Calculated properties

Q: What does GGA-PBE give for Ba1 O6 Pb1 Ti2 (P4/mmm) (remark: doubtful: it includes the strain energy of another functional's geometry)?
A: The formation energy is -2.67 eV atom⁻¹.